With DFT (r2SCAN), we obtain for K2Zr6O6N3 [P-31m, trigonal] a formation energy of -2.61 eV per atom. Calculations on Hf3Co4Sb3 [P3m1, trigonal] with DFT (r2SCAN) yield a formation energy of -0.47 eV per atom. With r2SCAN+rVV10, we obtain for KBa3Ag4 [Pmm2, orthorhombic] a formation energy of -0.15 eV per atom. Calculations on InBO3 [P-62c] with DFT (r2SCAN) yield a formation energy of -2.16 eV per atom. With r2SCAN+rVV10, we obtain for Ga2WN4 [R-3] a formation energy of -0.51 eV per atom. Calculations on CeP2O7 [P2_12_12_1, orthorhombic] with r2SCAN+U yield a formation energy of -2.88 eV per atom. Calculations on Mo3N3H [P-3m1, trigonal] with DFT (r2SCAN) yield a formation energy of -0.43 eV per atom. With r2SCAN+rVV10, we obtain for SrMnSi [P4/nmm, tetragonal] a formation energy of -0.47 eV per atom. Calculations on CdIn3SbTe4 [Pa-3, cubic] with r2SCAN+rVV10 yield a formation energy of -0.38 eV per atom. Calculations on TiSn2 [Fddd, orthorhombic] with DFT (r2SCAN) yield a formation energy of -0.21 eV per atom. Calculations on ordered K0.5Li0.5Ba0.5Sr0.5H3 [F-43m, cubic] with DFT (r2SCAN) yield a formation energy of -0.41 eV per atom. With DFT (r2SCAN), we obtain for Mo3Pt3C [C2/m, monoclinic] a formation energy of -0.21 eV per atom. Calculations on Ni2Ge [P-62m, hexagonal] with DFT (r2SCAN) yield a formation energy of -0.26 eV per atom. Experimentally, Ni2Ge (Pnma) has a formation enthalpy of -26.3 kcal/mol (298 K). Calculations on MgAlAsTe [Pca2_1, orthorhombic] with hybrid DFT (HSE06) yield a formation energy of -0.76 eV per atom. Calculations on Co16Al15B [P-1, triclinic] with DFT (r2SCAN) yield a formation energy of -0.47 eV per atom. Calculations on TaS3 [C2/m, monoclinic] (without spin polarization) with r2SCAN+rVV10 yield a formation energy of -0.94 eV per atom. Calculations on TaW3 [Pm-3n] with DFT (r2SCAN) yield a formation energy of 0.12 eV per atom. With DFT (r2SCAN), we obtain for KTi2O2N [P-3m1] a formation energy of -2.40 eV per atom. With DFT (r2SCAN), we obtain for KHf20Ta6C24Se4 [Pm, monoclinic] a formation energy of -1.05 eV per atom. With r2SCAN+rVV10, we obtain for KNd12Co12Si12 [Cmmm, orthorhombic] a formation energy of -0.60 eV per atom. Calculations on Li2CdGeO4 [Pc, monoclinic] with DFT (r2SCAN) yield a formation energy of -1.92 eV per atom. With DFT (r2SCAN), we obtain for CdSb2O6 [P321, trigonal] a formation energy of -1.54 eV per atom. With DFT (PBEsol), we obtain for CaLaCoNiAl4 [P2_1/m, monoclinic] a formation energy of -0.49 eV per atom. Calculations on MgUHf22O24N16 [Pm, monoclinic] with r2SCANh yield a formation energy of -2.94 eV per atom.